First-principles data

[HSE06 on r²SCAN geometries] amorphous In-Ga-Zn-O (In:Ga:Zn = 1:4:1), O atom (bonded to 3 Ga; 3.79 Å from the defect) at interstitial H (charge +1; as a hydroxyl; nearest metals Ga at 2.4 Å, Ga at 2.4 Å, Ga at 2.7 Å, In at 3.1 Å and Ga at 3.1 Å) (remark: such values missed their lab check; a learned potential made the glass): ¹⁷O C_Q = 3.78 MHz
[r2SCAN meta-GGA] amorphous In-Ga-Zn-O (In:Ga:Zn = 2:3:1), O atom (bonded to 1 In and 2 Ga; 3.41 Å from the defect) at an O vacancy holding two H (charge 0; as two H on metals; the missing O was bonded to 1 In and 2 Ga; nearest metals Ga at 1.8 Å, In at 2.2 Å, Ga at 2.4 Å, Ga at 3.4 Å and Ga at 3.8 Å) (remark: such values missed their lab check; a learned potential made the glass): ¹⁷O C_Q = 6.07 MHz, asymmetry η_Q of the quadrupole coupling tensor = 0.38
[HSE06 on r²SCAN geometries] amorphous In-Ga-Zn oxide (In:Ga:Zn = 3:2:1), O atom (bonded to 1 Ga and 2 Zn; 3.81 Å from the defect) at an O vacancy holding one H (charge -1; as H on metal; the missing O was bonded to 2 In and 1 Ga; nearest metals Ga at 1.7 Å, In at 1.8 Å, In at 2.2 Å, Ga at 3.1 Å and Ga at 3.4 Å) (remark: such values missed their lab check; a learned potential made the glass; it may ionize in a larger cell; metals trap two of the electrons, and in HSE06 such forms are almost never as stable as charge +1): ¹⁷O C_Q = 5.39 MHz
[LAK on r²SCAN geometries] amorphous ternary oxide containing indium and gallium in a mole ratio of 3 to 1, O atom (bonded to 4 In; 2.86 Å from the defect) at interstitial H (charge +1; as a hydroxyl; nearest metals In at 2.5 Å, In at 2.7 Å, In at 2.9 Å, In at 3.2 Å and In at 3.3 Å) (remark: such values missed their lab check; a learned potential made the glass): ¹⁷O C_Q = -1.65 MHz
[LAK on r²SCAN geometries] amorphous ternary oxide containing indium and zinc in a mole ratio of 1 to 3, O atom (of a hydroxyl; neighbours Zn at 1.97 Å (which has 5 O), Zn at 2.00 Å (4 O), Zn at 2.02 Å (4 O); H at 1.000 Å; 1.0 Å from the defect) at interstitial H (charge -1; as a hydroxyl; nearest metals Zn at 2.2 Å, Zn at 2.4 Å, Zn at 2.5 Å, Zn at 2.5 Å and Zn at 2.6 Å) (remark: such values missed their lab check; a learned potential made the glass; it may ionize in a larger cell; metals trap two of the electrons, and in HSE06 such forms are almost never as stable as charge +1): ¹⁷O C_Q = -4.51 MHz, asymmetry η_Q of the quadrupole coupling tensor = 0.10
[LAK on r²SCAN geometries] amorphous ternary oxide containing indium and gallium in a mole ratio of 2 to 1, O atom (bonded to 1 In and 2 Ga; 2.76 Å from the defect) at an O vacancy holding one H (charge +1; as H on metal; the missing O was bonded to 2 In and 1 Ga; nearest metals Ga at 1.9 Å, In at 2.1 Å, In at 2.7 Å, In at 3.3 Å and In at 3.5 Å) (remark: such values missed their lab check; a learned potential made the glass): ¹⁷O C_Q = 5.37 MHz
[HSE06 on r²SCAN geometries] amorphous In-Ga-Zn-O (In:Ga:Zn = 1:2:1), O atom (bonded to 2 Ga and 1 Zn; 3.87 Å from the defect) at an O vacancy with one H 3.5 Å away (charge -1; as H on metal; the missing O was bonded to 1 In and 2 Ga; the metals nearest to the vacant site are In at 1.5 Å, Ga at 1.7 Å, In at 2.6 Å, Ga at 2.9 Å and Ga at 3.2 Å) (remark: such values missed their lab check; a learned potential made the glass; metals trap two of the electrons, and in HSE06 such forms are almost never as stable as charge +1): ¹⁷O C_Q = 5.53 MHz
[LAK on r²SCAN geometries] amorphous ternary oxide containing indium and zinc in a mole ratio of 2 to 1, O atom (bonded to 1 In and 3 Zn; 2.60 Å from the defect) at interstitial H (charge -1; as H on metal; nearest metals Zn at 2.0 Å, In at 2.0 Å, Zn at 2.0 Å, Zn at 2.3 Å and Zn at 3.1 Å) (remark: such values missed their lab check; a learned potential made the glass; it may ionize in a larger cell; usually not the lowest form at this charge): ¹⁷O C_Q = 2.71 MHz
[HSE06 on r²SCAN geometries] amorphous In-Ga-Zn-O (In:Ga:Zn = 10:1:1), O atom (bonded to 2 In and 1 Zn at 1.99 to 2.08 Å), pristine structure from quench run 5 (remark: such values missed their lab check; a learned potential made the glass): ¹⁷O C_Q = 5.03 MHz
[r2SCAN meta-GGA] amorphous In-Ga-Zn-O (In:Ga:Zn = 1:3:6), O atom (bonded to 1 Ga and 3 Zn; to 1 Ga and 2 Zn without the defect; 3.46 Å from the defect) at interstitial H (charge -1; as a hydroxyl; nearest metals Zn at 2.4 Å, Zn at 2.4 Å, Ga at 2.6 Å, In at 2.7 Å and Ga at 3.0 Å) (remark: such values missed their lab check; a learned potential made the glass; metals trap two of the electrons, and in HSE06 such forms are almost never as stable as charge +1; includes a lasting rearrangement of the glass; the sign means little, as η is near 1): ¹⁷O C_Q = -2.52 MHz, asymmetry η_Q of the quadrupole coupling tensor = 0.95
[LAK on r²SCAN geometries] amorphous In-Ga-Zn-O (In:Ga:Zn = 3:1:1), O atom (bonded to 2 In, 1 Ga and 1 Zn; 3.08 Å from the defect) at interstitial H (charge -1; as a hydroxyl; nearest metals In at 2.3 Å, Zn at 2.3 Å, Zn at 2.6 Å, In at 2.7 Å and In at 2.8 Å) (remark: such values missed their lab check; a learned potential made the glass; it may ionize in a larger cell; metals trap two of the electrons, and in HSE06 such forms are almost never as stable as charge +1): ¹⁷O C_Q = -2.30 MHz
[LAK on r²SCAN geometries] amorphous ternary oxide containing indium and gallium in a mole ratio of 1 to 2, O atom (bonded to 3 Ga; 3.86 Å from the defect) at interstitial H (charge -1; as a hydroxyl; nearest metals Ga at 2.4 Å, Ga at 2.5 Å, Ga at 2.6 Å, Ga at 2.6 Å and In at 2.8 Å) (remark: such values missed their lab check; a learned potential made the glass; metals trap two of the electrons, and in HSE06 such forms are almost never as stable as charge +1; includes a lasting rearrangement of the glass): ¹⁷O C_Q = 5.03 MHz
[LAK on r²SCAN geometries] amorphous Ga-Zn oxide (Ga:Zn = 1:2), O atom (bonded to 2 Ga and 1 Zn; 3.75 Å from the defect) at interstitial H (charge +1; as a hydroxyl; nearest metals Ga at 2.5 Å, Zn at 2.5 Å, Zn at 2.8 Å, Ga at 3.0 Å and Zn at 3.3 Å) (remark: such values missed their lab check; a learned potential made the glass; includes a lasting rearrangement of the glass): ¹⁷O C_Q = 5.25 MHz
[HSE06 on r²SCAN geometries] amorphous ternary oxide containing indium and zinc in a mole ratio of 1 to 1, O atom (bonded to 2 In and 1 Zn at 1.92 to 2.13 Å), pristine structure from quench run 7 (remark: such values missed their lab check; a learned potential made the glass): ¹⁷O C_Q = 5.54 MHz
[LAK on r²SCAN geometries] amorphous ternary oxide containing indium and zinc in a mole ratio of 1 to 2, O atom (bonded to 4 Zn; 3.32 Å from the defect) at an O vacancy holding one H (charge -1; as H on metal; the missing O was bonded to 3 Zn; nearest metals Zn at 1.7 Å, Zn at 1.7 Å, Zn at 2.8 Å, Zn at 3.1 Å and In at 3.1 Å) (remark: such values missed their lab check; a learned potential made the glass; it may ionize in a larger cell; metals trap two of the electrons, and in HSE06 such forms are almost never as stable as charge +1; includes a lasting rearrangement of the glass): ¹⁷O C_Q = 1.95 MHz
[r2SCAN meta-GGA] amorphous InGaZnO4 quenched at 3 K/ps, O atom (bonded to 1 Ga and 2 Zn; 2.83 Å from the defect) at an O vacancy holding one H (charge -1; as H on metal; the missing O was bonded to 2 Ga and 2 Zn; nearest metals Ga at 1.6 Å, Zn at 1.7 Å, Zn at 2.0 Å, Ga at 2.5 Å and Zn at 3.4 Å) (remark: such values missed their lab check; a learned potential made the glass; it may ionize in a larger cell; metals trap two of the electrons, and in HSE06 such forms are almost never as stable as charge +1): ¹⁷O C_Q = 4.44 MHz, asymmetry η_Q of the quadrupole coupling tensor = 0.17